2H-MoS2 (P63/mmc, no. 194), Ce_{Mo} by r2SCAN+rVV10 with HSE06 band edges (remark: less sure for a partly filled d or f shell; not checked against measurements) -> E(-/2-) - E_VBM 0.80 eV, E_CBM - E(-/2-) 0.68 eV
oxygen interstitial close to the amorphous SiO2/amorphous InGaZnO4 interface, 2.9 Å into the amorphous InGaZnO4 from interface 2, bonded to 2 O + 1 Zn at charge +2, bonded to 1 In + 1 Si + 2 Zn at charge -2 by DFT (r2SCAN) (remark: one site in one model; includes a wider rearrangement of the stack; not converged with the cell's size; an unsure charge correction; its depth differs with its charge; the same calculation in HSE06 missed its lab check) -> effective U for charge state -1 -0.44 eV
Mo(110) with one threefold-site O atom per two top-layer Mo atoms (2×1 periodicity), surface Mo atom (bonded to O and 10 Mo, and to O of the adsorbate; 1.1 Å below the adsorbate-free surface's top heavy atom) beside intact adsorbed acetone, coverage 0.89 per nm² by PBEsol ΔSCF on r2SCAN+rVV10 geometries -> molybdenum 3d5/2 electron binding energy below the Fermi level after calibration against a single experimental peak 228.18 eV, Mo 3d5/2 BE shift from the substrate signal 0.28 eV
amorphous In-Zn oxide (In:Zn = 1:5), Zn atom (neighbours O at 1.92, 1.99 and 1.99 Å; H at 1.78 Å; nearest metal Zn at 2.83 Å; 1.78 Å from the defect) at interstitial H (charge 0; as H on metal; nearest metals Zn at 1.6 Å, Zn at 1.8 Å, In at 2.7 Å, Zn at 2.9 Å and Zn at 2.9 Å) by HSE06 on r2SCAN geometries (remark: a learned potential made the glass; the structure isn't a minimum in HSE06; this form is never the stable one in HSE06) -> local s spin magnetization inside the PAW sphere -0.005 electrons, p-electron spin moment of the atom within its PAW sphere 0.013 electrons, on-site d spin population (PAW sphere) 0.030 electrons
gaseous FeCl3 by ωB97M-V//PBE0-D3(BJ) -> ground-state 2S+1 6
O-vacancy complex with 2 N in place of 2 neighboring O, near the interface between amorphous Al2O3 and the amorphous InGa3Zn2O8 beneath it, 0.3 Å into the amorphous InGa3Zn2O8 from interface 1 by TASK (remark: one site in one model; a metastable level in HSE06; the same calculation in HSE06 missed its lab check) -> Fermi level above the amorphous InGa3Zn2O8 VBM at which charge states +1 and 0 have equal formation energy 1.09 eV, Fermi level above the amorphous InGa3Zn2O8 VBM at which charge states -1 and -2 have equal formation energy 2.34 eV
MoO2Cl2 adsorbed on the O-precovered (7.3 nm⁻²), Si-terminated (112) surface of tetragonal MoSi2, 1.24 nm² cell by rev-vdW-DF2 (remark: the surface itself rearranges; an adsorbed state may be short-lived; it may split as it lands; the layer has a lower arrangement that the search missed; may include a further rebuilding of the surface) -> net charge of the adsorbed species by Bader analysis -2.91 e, ΔΦ_ads 0.20 eV, maximum harmonic vibrational wavenumber of the adsorbate 710 cm^-1
aqueous wet-etch step in which two HF together break the Si-O bond of the SiO2 model Si(OSiH3)2F-OSiH3, 3 further explicit waters, etchant at 1 mol/L, its parts already together, associative path by ωB97M-V/SMD//B3LYP-D4 (remark: this method missed its lab check) -> ΔG(separated reactants → reactant complex) at 25 °C 34.7 kJ mol⁻¹, Gibbs free energy of the first transition state (Si-F bond formation and H transfer) relative to the separated reactants at 25 °C 57.7 kJ mol⁻¹, G(first intermediate, adduct) − G(separated reactants) at 25 °C 35.5 kJ mol⁻¹, Gibbs free energy of TS2 (2 H transfers) relative to the separated reactants at 25 °C 48.4 kJ mol⁻¹, Gibbs free energy of the second intermediate (adduct) relative to the separated reactants at 25 °C 46.0 kJ mol⁻¹, free energy of the third transition state (Si-O bond breaking) with respect to the isolated reactants at 25 °C 55.5 kJ mol⁻¹
N on O's site in amorphous In-Ga oxide (In:Ga = 1:5), at an O site originally bonded to Ga at 1.89 Å, Ga at 1.93 Å, Ga at 2.06 Å, Ga at 2.28 Å, Fermi level at the conduction band minimum, against ½N2 and ½O2 by DFT (r2SCAN) (remark: a learned potential made the glass; not checked against measurements, and a related check on crystals missed; a single hole may be bound too weakly; one site in one model) -> formation energy of the defect in the 0 charge state 4.98 eV
orthorhombic YRuB2 (Pnma, no. 62), r2SCAN structure, axes b < a < c by PBEsol + Boltzmann transport with a constant relaxation time (remark: the same calculation in r2SCAN missed its lab check on Hall coefficients for a constant mean free path) -> ordinary Hall coefficient R0 at 295 K in a weak field parallel to a (negative for electron-like carriers) 5.63 ×10⁻¹⁰ m³/C, 295 K ordinary Hall coeff. (low field, B along b, − for electrons, + for holes) 5.57 ×10⁻¹⁰ m³/C, RH (ordinary, B → 0, B ∥ c, T = 295 K, negative if electron-like) 5.13 ×10⁻¹⁰ m³/C, orientationally averaged weak-field ordinary Hall coefficient at 295 K 5.44 ×10⁻¹⁰ m³/C
sublimation reaction 1/2 Re2(CO)10(s) = ReC5O5(g), molecular crystal, space group C2/c, 2 formula units per primitive cell by r2SCAN+rVV10//rev-vdW-DF2 (remark: the same calculation in rev-vdW-DF2 missed its lab check on differences between like compounds) -> magnitude of the static lattice energy (vibrations neglected) 167.0 kJ mol⁻¹, ΔH_subl at T = 298 K 161.0 kJ mol⁻¹
freestanding (111)-oriented film of cubic HfO2 (P-43m, 5 cation layers thick), with 2 × (O replaced by NH) on each face per 44 Å² cell by r2SCAN on r2SCAN+rVV10 geometries (remark: not checked against measurements) -> total energy of the corresponding bulk phase relative to the bulk m-phase (P21/c) 176.4 meV per cation
gas-phase dissociation MoEtCl⁺ → MoCl⁺ + C2H5 by ωB97M-V//ωB97X-D3(BJ) (remark: not checked against measurements) -> E_diss at 0 K 2.84 eV
clean Ge(001) 2×1, reaction SiH4(g) → SiH3* + H* (dissociative adsorption; SiH3 goes to the P atom and H to the Ge atom) at the two atoms of one dimer (bare Ge and bare P), 2.56 nm² cell by HSE06-D3(BJ)//r2SCAN+rVV10 (remark: r2SCAN+rVV10 missed its lab check on barriers) -> reverse barrier 1.48 eV
NH3 adsorbed on Ru(0001) precovered with 1.3 (Cp) per nm², 1.59 nm² cell by optB88-vdW//rev-vdW-DF2 (remark: the same calculation in rev-vdW-DF2 missed its lab check on clean surfaces; the clean surface's cell may differ in width) -> coverage-induced change in adsorption energy from the clean surface (positive if weaker) 0.16 eV
gaseous Cr(OH), name: hydroxochromium by ωB97M-V//ωB97X-D3(BJ) (remark: not checked against measurements) -> vertical ionization potential 7.59 eV, IP_ad 7.49 eV, E(neutral) − E(anion) with both at the neutral equilibrium geometry 0.72 eV, electron affinity (adiabatic) 0.75 eV, anion VDE 0.78 eV